DFT results

Compound & Symmetry & System & Theory & Remark & Result \\
\hline
trigonal ordered Mg₀.₅Cd₀.₅S₀.₅Se₀.₅ & P3m1, no. 156 & - & PBEsol+D3 & - & calculated lowest direct band-gap energy E_dir 1.610 eV \\
tetragonal CsLiMnTe₂ & I4̄m2, no. 119 & biaxial ε∥ = +0.8%, (001) plane & HSEsol & not the ground state & volume per atom 32 Å^3/atom \\
cubic RbK₂P & Fm3̄m, no. 225 & - & DD-r2SCANH & - & calculated lowest direct band-gap energy E_dir 2.104 eV \\
tetragonal Sc₃Al & I4/mmm, no. 139 & - & AM05 & - & density of states within about 0.2 eV of the Fermi energy 1.346 states/eV per atom; average Fermi velocity 1.926 10⁵ m/s \\